Simulation summary

interstitially incorporated O₂ molecule in underdense amorphous InGaZnO₄ (density 4.75 g cm⁻³), mean over sites beside voids
functional: HSE06 (relaxed in HSE06)
remark: a learned potential made the glass; not checked against measurements, and a related check on crystals missed
(−2/−1) double acceptor level below the conduction band: 0.03 eV

Cl-doped amorphous Ga-Zn-O (one Cl_O, Ga:Zn = 5:1), O site, first coordination shell in the undefected structure: 2 Ga (1.81, 1.92 Å) + 1 Zn (2.02 Å)
functional: HSE06 (relaxed in HSE06)
remark: a learned potential made the glass; not checked against measurements; one site in one model; the ion has left its site, so it's more like an interstitial near a neutral vacancy; includes a lasting rearrangement of the glass
(−1/+1) transition level below the conduction band: -0.18 eV